Calculated properties

β′-MoO3 / r2SCAN / ρ: 4.44 g/cm^3 / formation energy with respect to competing phases: -32 meV per atom; vs experimental value: MoO3 (molybdite, Pnma): density = 4.71 g/cm³ (299 K, X-ray density)
monoclinic Li3BeGeP3 (space group Cm) / r2SCAN / ρ: 2.50 g/cm^3 / formation energy with respect to competing phases: 77 meV per atom / E_coh per atom: 3.33 eV per atom